Simulation summary

crystal & symmetry & system & method & remark & result \\
\hline
ordered Sn$_{0.375}$Ge$_{0.0625}$Si$_{0.5625}$ & R3m & -1.5% strain along [11$\bar{2}$0], no Poisson relaxation & PBE & - & energy relative to the unstrained cell 2.161 meV/atom; uniaxial stress, positive in tension -1.604 GPa \\
Pb$_{2}$ZrSnO$_{6}$ & R3m & -2.25% strain along [0001], no Poisson relaxation & CHGNet 0.3.0+D3(BJ) (machine-learned potential) & - & energy relative to the unstrained cell 3.968 meV/atom; uniaxial stress, positive in tension -4.095 GPa \\
MnFe$_{2}$CoB$_{2}$ & Cm & +0.8% (001) biaxial strain & SevenNet-0 (machine-learned potential) & - & energy relative to the unstrained cell 1.098 meV/atom; mean in-plane stress, positive in tension 2.452 GPa \\
ordered Ge$_{0.625}$Sn$_{0.375}$ & P3m1 & -3% (11$\bar{2}$0) biaxial strain & GFN1-xTB (tight binding) & - & energy relative to the unstrained cell 14.53 meV/atom; mean in-plane stress, positive in tension -2.716 GPa \\
Si3Ge5 & Cm & +1.5% biaxial strain in the (001) plane & Tersoff (force field) & - & energy relative to the unstrained cell 5.193 meV/atom; mean in-plane stress, positive in tension 2.516 GPa \\
Y2VPO8 & I-4m2 & -3% biaxial strain in the (001) plane & LDA & - & energy relative to the unstrained cell 20.88 meV/atom; mean in-plane stress, positive in tension -9.731 GPa \\
Si$_{2}$CGe & P3m1 & +2.4% [11$\bar{2}$0] uniaxial strain & PBEsol & doubtful & energy relative to the unstrained cell 2.661 meV/atom \\
ordered Hf$_{0.75}$Zr$_{0.25}$O$_{2}$ & Amm2 & +3.38% [010]/[100] shear strain & PBE & - & energy relative to the unstrained cell 6.720 meV/atom; shear stress 5.626 GPa \\
LiBiTi$_{2}$O$_{6}$ & R3 & -1% (0001) biaxial strain & SevenNet-0 (machine-learned potential) & - & energy relative to the unstrained cell 1.698 meV/atom; mean in-plane stress, positive in tension -2.336 GPa \\
SnPbSeTe & P4/mmm & +3% uniaxial strain along [001], other dimensions held & rev-vdW-DF2 & - & energy relative to the unstrained cell 8.959 meV/atom; uniaxial stress, positive in tension 2.785 GPa \\
rocksalt TaC & Fm$\bar{3}$m & -2% [111] uniaxial strain & PET-OMat-S (machine-learned potential) & - & energy relative to the unstrained cell 4.869 meV/atom; uniaxial stress, positive in tension -7.006 GPa \\
GaAl4PAs4 & R3m & +2% biaxial strain in the (0001) plane, other dimensions held & PBE & - & energy relative to the unstrained cell 9.479 meV/atom; mean in-plane stress, positive in tension 3.158 GPa \\
Li$_{2}$IrO$_{3}$ & C2/m & +3% strain along [001], no Poisson relaxation & SevenNet-0 (machine-learned potential) & - & energy relative to the unstrained cell 2.030 meV/atom; uniaxial stress, positive in tension 1.610 GPa \\
ordered KCl$_{0.5}$Br$_{0.5}$ & R$\bar{3}$m & -0.5% (0001) biaxial strain & r²SCAN & - & energy relative to the unstrained cell 0.187 meV/atom; mean in-plane stress, positive in tension -0.124 GPa \\
BaFeCoAs$_{2}$ & I$\bar{4}$m2 & biaxially strained by +2.4% in the (100) plane, cell otherwise fixed & MACE-MPA-0 (machine-learned potential) & - & energy relative to the unstrained cell 13.56 meV/atom; mean in-plane stress, positive in tension 4.491 GPa \\
lithium nitrate & #167 & +2.25% strain along the [11-20] axis, no transverse cell relaxation & PET-MAD-S 1.6 (machine-learned potential) & - & energy relative to the unstrained cell 1.517 meV/atom; uniaxial stress, positive in tension 2.146 GPa \\